GFN1-xTB (tight binding) gives the point defect Pb_Ti in orthorhombic ordered TiW₀.₅Mo₀.₅Se₄ [Imm2] (1 out of 4) a density of states within about 0.4 eV of the Fermi level of 0.665 states/eV per atom.